Calculated properties

trigonal Ga2In2STe3 in P3m1, No. 156 / DFT-LDA (remark: doubtful: the gap is so narrow that the bands may be crossed or inverted) / calculated bandgap 0.1 eV